RPBE gives the (001) surface of AgPd7O12 (Pm) (slab: large) an adsorption energy of OOH by RPBE of 4.67 eV.